Formula; Symmetry; System; Theory; Calculated energy band gap [eV]
ordered In0.5Ga0.25Al0.25N; Imm2, No. 44; biaxial ε∥ = +2%, (001) plane; TPSSh; 0.97